Calculated properties

isolated neutral Sc–Mo diatomic system, lowest electronic state found, positive if the Mo end is positive
functional: scalar-relativistic r²SCAN
dipole moment with the atoms 0.6 Å apart: -2.14 D
dipole moment with the atoms 0.7 Å apart: -1.83 D
dipole moment with the atoms 0.8 Å apart: -1.11 D
dipole moment with the atoms 0.9 Å apart: 0.83 D
dipole moment with the atoms 1 Å apart: 1.04 D
dipole moment with the atoms 1.1 Å apart: 0.91 D

gas-phase dissociative ionization e⁻ + AlH2(NEt2) → AlH2 + NEt2⁺ (rearranged) + 2 e⁻
functional: PBE0-D3(BJ)//ωB97X-D3(BJ)
remark: not checked against measurements
thermodynamic threshold (T = 0 K): 8.95 eV

reaction of adsorbed Ta(CH3)2 with adsorbed H to form adsorbed Ta(CH3) and CH4 on the N-terminated (10-11) surface of ε-TaN
functional: optB88-vdW//rev-vdW-DF2
remark: the same calculation in rev-vdW-DF2 missed its lab check; the saddle is only one stage's, and another may be higher; DFT didn't follow the whole path
ΔE‡ from the separately adsorbed reactants: 1.85 eV

gaseous [CuBr]2
functional: ωB97M-V//PBE0-D3(BJ)
ground-state spin multiplicity (2S+1): 1

SiBr3CH3–TiSi2(131) adsorption system (Strukturbericht C54 substrate, Si/Ti termination, Miller indices in the a < b < c setting)
functional: r²SCAN+rVV10//rev-vdW-DF2
remark: the same calculation in rev-vdW-DF2 missed its lab check
adsorption energy E_ads (negative = bound): -1.18 eV
formation energy relative to CH4(g), SiH4(g), HBr(g) and H2(g): -3.53 eV

amorphous SiO2 of low density, one CO molecule, at one cell's lowest site, centred 3.28 Å from the nearest atom of the undisturbed glass, closest contact C to O 3.23 Å
functional: r²SCAN+rVV10
remark: not checked against measurements; the glass is a bond-switching model
gas insertion energy E_ins (w.r.t. the free gas, negative for binding): -0.31 eV
E_sol(with ZPE) − E_sol(without ZPE): 0.02 eV

product complex of the gas-phase ligand exchange WOCl4 + Al(N(CH3)2)3 → WO(N(CH3)2)Cl3 + Al(N(CH3)2)2Cl, singlet
functional: ωB97X-D3(BJ)
entropy relative to the separated reactants at 298 K and 1 bar: -174.5 J/(mol K)
Cl–Al bond length (additional bond between the reactants): 2.28 Å
MBO(Cl–Al) for the additional bond between reactants 1 and 2: 0.63
overall charge on the first reactant's atoms by Hirshfeld (stockholder) partitioning: -0.11 e

gas-phase dissociative electron attachment e⁻ + SnMe2(NH2)2 → SnMe(NH2)2 + CH3⁻
functional: PBE0-D3(BJ)//ωB97X-D3(BJ)
remark: not checked against measurements
thermodynamic threshold (T = 0 K): 2.79 eV